DFT results

| formula | case | functional | result |
|---|---|---|---|
| reactant complex of the gas-phase abstraction Ru(cymene)(tmm) + H → Ru(cyclo[C(CH(CH2)(CH3))CHCHC(CH3)CHCH])(tmm) + H2 | doublet; cymene: p-cymene, tmm: trimethylenemethane | ωB97X-D3(BJ) | d(C–H) for the bond broken by the reaction 1.10 Å; C-H Mayer bond order (bond broken by the reaction) 0.97; internuclear distance R(H–H) of the bond created by the reaction 6.11 Å; Mayer bond index for the H-H bond formed by the reaction 0.00 |
| gaseous CH3F | name: fluoromethane | ωB97X-D3(BJ) | distance from central C to ligand H 1.093 Å; interatomic distance d(C-F) 1.386 Å; ∠F–C–H 109 degrees; θ(H–C–H) 110 degrees |
| gaseous CH2F2⁺ | doublet, cation of: difluoromethane | ωB97X-D3(BJ) | distance from central C to ligand H 1.173 Å; distance from central C to ligand F 1.277 Å; θ(F–C–F) 116 degrees; ∠F–C–H 112 degrees; θ(H–C–H) 88 degrees |
| gaseous CHBr3 | - | PBE0-D3(BJ) | distance from the central C to the ligand H atom 1.082 Å; distance from the central C to the ligand Br atom 1.920 Å; q$_{IAO}$ of the central C -0.31 e; Bader partial charge on the C centre -0.03 e |